Q: What does GGA-PBEsol give for a (110)-oriented MnCo4Ga5 surface in No. 123 (thickness t = 5.9 Å)?
A: The average nearest-neighbour interatomic distance is 2.431 Å, the film thickness (nucleus to nucleus) is 4.358 Å and the separation of the closest pair of atoms is 2.380 Å.

Task: estimate the r2SCAN meta-GGA result for the Ni_Pt defect in PtAu in No. 166 (1/16 substitution).
Answer: density of electronic states g(E) within roughly 0.4 eV on either side of the Fermi level 0.680 states/eV per atom

Task: estimate the DFT-LDA result for Te substituting for I in NaICl2 in R-3m (1 in 7).
Answer: total magnetization of the cell 1 μ_B and maximum site-projected spin moment 0.335 μ_B

Task: estimate the OFR2 result for the V_Pd^{0} defect in Hf3Pd4Ge2Si2 in No. 12 (33 atoms per supercell, pure elements as reference) (remark: doubtful: it includes the strain energy of another functional's geometry).
Answer: E_f 1.88 eV

Task: estimate the MACE-MPA-0+D3(BJ) (machine-learned potential) result for In4PN3 in P63mc.
Answer: mixing enthalpy with respect to P63mc InN and P63mc InP 45.91 meV per atom

Task: estimate the TM result for the Rh_Fe defect in L12 FePt3 in No. 221 (1/8 substitution) (remark: not the ground state; doubtful: it includes the strain energy of another functional's geometry).
Answer: energy of substitution 0.56 eV

Q: What does r2SCAN+rVV10 give for the V_Ag^{0} defect in Sc6CoAg2 in No. 38 (27 atoms per supercell, pure elements as reference)?
A: The E_f is 1.28 eV.

Task: estimate the revTPSS result for the V_Ta^{0} defect (site 1 of 3) in Ta6MoC7 in No. 12 (42-atom host supercell).
Answer: density of electronic states g(E) within roughly 0.4 eV on either side of the Fermi level 0.294 states/eV per atom

Task: estimate the optPBE-vdW result for Ce2GdMn6Si6 in No. 69.
Answer: net spin moment 1.18 μ_B/atom

Task: estimate the PET-OMAD-S (machine-learned potential) result for Ti4Ru5Si in P4/mmm.
Answer: lowest ω_opt(Γ) (< 0 if imaginary) 68.96 1/cm

Q: What does r2SCAN+SOC give for the (010) surface of Ta3V2Mo3 in Immm (4.5 Å film) (remark: doubtful: it includes the strain energy of another functional's geometry)?
A: The surface energy is 2.85 J/m2.

Task: estimate the r2SCAN meta-GGA result for Nb4NiPdS8 in No. 2.
Answer: ρ_calc 5.500 g/cm3, average nearest-neighbour interatomic distance 2.428 Å, lattice parameter a 6.627 Å, cell length b 6.783 Å, length of lattice vector c 6.904 Å and Pd–neighbour distance averaged over the 6 closest atoms 2.511 Å